DFT results

formula & space group & system & method & remark & result \\
\hline
amorphous In-Ga-Zn-O (In:Ga:Zn = 1:3:2) & - & 13 O atoms (those within 4 Å of the defect) at interstitial H (charge -1; as H on metal; nearest metals Zn at 1.7 Å, Zn at 1.7 Å, Ga at 2.8 Å, Ga at 3.0 Å and Ga at 3.4 Å) & r2SCAN meta-GGA & not checked against measurements; a learned potential made the glass; usually not the lowest form at this charge; without the cell's charged background, about 0.2 eV higher per unit of positive charge & mean initial-state chemical shift in O 1s binding energy with respect to the same sites in the defect-free host -0.04 eV \\
two-atom system of uncharged Zn and Rh in free space & - & ΔE = E$_{pair}$ − ΣE_atom, lowest electronic state identified & scalar-relativistic PBE0 & not checked against measurements & interatomic potential at 0.7 Å 599.5 eV; interatomic potential at 0.8 Å 355.6 eV; interatomic potential at 0.9 Å 219.9 eV; interatomic potential at 1 Å 138.2 eV; interatomic potential at 1.1 Å 87.39 eV; interatomic potential at 1.2 Å 55.56 eV \\
gas-phase formation of MoHCl$_{3}$ and SiHCl$_{3}$ from MoCl$_{4}$ and SiH$_{2}$Cl$_{2}$ via ligand exchange & - & - & transition-state theory with Eckart tunneling on CCSD(T)//ωB97X-D3(BJ) (ωB97X-V for some structures) & not checked against measurements; its basis overbinds saddles with such heavy atoms, so the barrier is probably too low & log10 rate constant (cm3 molecule-1 s-1, 100 °C, high-P limit) -27.4; log10 rate constant (cm3 molecule-1 s-1, 200 °C, high-P limit) -24.7; log10 rate constant (cm3 molecule-1 s-1, 300 °C, high-P limit) -23.0; log10 rate constant (cm3 molecule-1 s-1, 400 °C, high-P limit) -21.7 \\
Sc,Ta-codoped polar orthorhombic Hf$_{0.5}$Zr$_{0.5}$O$_{2}$ (Pca2₁) with 6.25% Sc and 6.25% Ta on the cation sites & - & fully relaxed, one Hf$_{14}$Zr$_{14}$Sc$_{2}$Ta$_{2}$O$_{64}$ SQS, uniform shift-across (SA) switching path through Pbcm, O passing through the cation planes & r2SCAN meta-GGA & the same calculation in r2SCAN+rVV10 missed its lab check; real films switch at far lower fields & intrinsic coercive field from the maximum slope of the switching path, forward 16.6 MV/cm; intrinsic coercive field for backward switching, from the steepest slope of the energy path 16.5 MV/cm \\
amorphous InGaZnO4 (cooled at 3 K/ps) & - & H atom (neighbours Zn at 1.70 Å (which has 4 O), In at 1.82 Å (4 O); nearest O at 2.44 and 2.82 Å) at an O vacancy holding one H (charge 0; as H on metal; the missing O was bonded to 2 In, 1 Ga and 1 Zn; nearest metals In at 1.6 Å, Ga at 2.3 Å, Zn at 2.3 Å, In at 2.4 Å and Ga at 3.4 Å) & LAK on r²SCAN geometries & not checked against measurements; a learned potential made the glass; it may ionize in a larger cell; this form is never the stable one in HSE06 & ¹H isotropic hyperfine coupling constant 106 MHz; ¹H hyperfine coupling tensor principal component (smallest in magnitude) 101 MHz; ¹H A-tensor principal value (middle by absolute value) 102 MHz; ¹H HFCC (largest-magnitude principal component) 115 MHz \\
β-Ga2O3 & C2/m & F on O's site, threefold (two octahedral Ga neighbors) O site, charge +1, no free-carrier scattering, 1e20 defects/cm³, averaged over directions & r²SCAN + T-matrix and Boltzmann transport & this method missed its lab check on dopants that give free carriers; the defect's scattering is probably a little low & lattice thermal conductivity κ$_{L}$ at 300 K for a boundary mean free path of 20 nm 5.79 W/(m·K); lattice thermal conductivity κ$_{L}$ at 300 K for a boundary mean free path of 100 nm 9.48 W/(m·K); lattice thermal conductivity κ$_{L}$ at 300 K for a boundary mean free path of 1000 nm 14.5 W/(m·K) \\
tmeda adsorbed on Al/Co-terminated CoAl(110) & - & tmeda: tetramethylethylenediamine & detailed balance with unit sticking on optB88-vdW//rev-vdW-DF2 & the same calculation in rev-vdW-DF2 missed its lab check on binding energies & log10 of the desorption rate constant in s⁻¹ at 200 °C 3.8; log10 of the desorption rate constant in s⁻¹ at 300 °C 6.4; log10 of the desorption rate constant in s⁻¹ at 400 °C 8.1 \\
MnCl$_{2}$ (10-14) & - & reaction Mn* + 2 Cl* + TMEDA(g) → Mn vacancy + MnCl2(TMEDA)(g) (TMEDA = tetramethylethylenediamine) at a top Mn atom (originally bonded to 5 Cl), in-plane supercell area: 1.58 nm2 & rev-vdW-DF2//r²SCAN+rVV10 & not checked against measurements & energy change of the overall reaction per etched atom 0.45 eV \\